Calculated properties

At the r2SCAN meta-GGA level, monoclinic HZO (space group P2/c) (remark: without LO-TO splitting) shows a highest-frequency Γ mode without LO–TO splitting of 777 cm^-1.
According to r²SCAN+U, with independent particles, cubic ErZrRu2 (space group Fm-3m) (gap: HSE06, wavelength: 365, period: 100, width: 30, height: 150) has a 365 nm refractive index (RI) of the film of 3.31 and a thin-film extinction coefficient (k) at λ = 365 nm of 1.93.
At the Boltzmann equation in r²SCAN level, hexagonal CsMgH3 (space group P63/mmc) shows a relative coherence contribution to the lattice thermal conductivity at 300 K (BTE, r2SCAN) of 7.00 %, a maximum-to-minimum directional phonon thermal conductivity ratio at 300 K from the r²SCAN functional of 1.2, a lowest directional κL at 300 K (r2SCAN) of 2.65 W m-1 K-1, a mean phonon Γ/ω (r2SCAN, 300 K) of 2.7 % and an average κL at 300 K (BTE, r2SCAN) of 2.99 W m-1 K-1.
At the HSE06 hybrid DFT level, Mg6MnO8 (space group Fm-3m) shows a theoretical energy band gap of 4.57 eV.
According to r2SCAN meta-GGA, hexagonal Na3Li3Ge2 (space group P63/mcm) has a volume per atom of 20.3 A^3/atom.
At the r²SCAN+U level, orthorhombic BaCu2O4 (space group Cmmm) (temperature: 300) shows a phonon thermal conductivity in the c direction at 300 K from the BTE with r2SCAN+U force constants of 5.83 W m-1 K-1.
According to DD-RSH-CAM with spin-orbit coupling, CuBe2AlTe4 (space group I-42m) has a theoretical DD-RSH-CAM minimum direct gap minus fundamental gap of 0.11 eV.
At the r2SCAN meta-GGA level, triclinic La4Bi2O9 (space group P1) shows a lattice thermal conductivity along the a axis at 300 K from the Boltzmann transport equation with r2SCAN of 1.31 W m-1 K-1, a κL along b at 300 K (r2SCAN, phonon BTE) of 1.44 W m-1 K-1, a c-axis κ_lat at 300 K from first-principles Boltzmann transport (r²SCAN) of 1.13 W m-1 K-1, a Λ50 at 300 K (phonon BTE, r2SCAN) of 21.5 nm, an average lattice thermal conductivity κL at 300 K without isotope scattering (Boltzmann transport equation, r2SCAN) of 1.29 W m-1 K-1 and a four-phonon contribution to the total scattering rate of heat-carrying phonons at 300 K (BTE, r2SCAN) of 16.4 %.